trigonal lithium niobate, molybdenum substitutional on niobium, sublattice concentration 1/8 by DFT-PBE → total spin moment m_s of the cell 1 Bohr magnetons, maximum atom-resolved spin moment 0.578 Bohr magnetons
w-BN (space group P63mc), neutral B interstitial, 36-atom cell by BLYP (remark: doubtful: the moment doesn't fit the electron count, so bands are partly filled on this k-mesh) → total spin moment m_s of the cell 0.794 Bohr magnetons, maximum atom-resolved spin moment 0.110 Bohr magnetons